Simulation summary

Crystal	Symmetry	System	Theory	Remark	Rigid ΔW_sep per Al atom (doped minus pure crystal) [eV]	σ_max of the rigid traction–separation curve (estimated at the r²SCAN peak position) [GPa]	Relative change in cohesive strength vs. the pure crystal (estimated at the r2SCAN peak-stress separation) [%]
cubic titanium nitride (TiN)	Fm-3m	cleavage through a sheet of Al on Ti sites in the (100) plane, Al at 2.79 atoms per nm² = 1 per 4 primitive cells of the plane, no net charge, fracture between atomic planes spaced 2.12 Å, Ti+N-terminated on both sides	RPBE on rescaled r2SCAN geometries	not checked against measurements	-0.04	26.8	-0.5